DFT results

| formula | space group | functional | remark | result |
|---|---|---|---|---|
| MnAs₄S₇ | No. 12 | r²SCAN+rVV10 | - | number of electrons in occupied 3d states per Mn atom 5.3; centre of gravity of the occupied Mn 3d states with respect to the top of the valence band -2.83 eV; number of electrons in occupied 4s states per As atom 1.9; centre of gravity of the occupied As 4s states with respect to the top of the valence band -10.49 eV; number of electrons in occupied 4p states per As atom 2.6; number of electrons in occupied 3p states per S atom 4.5 |
| AgDyPbCl₆ | No. 163 | HSE06 | 4f levels left out | calculated minimum vertical gap between the valence and conduction bands 4.52 eV |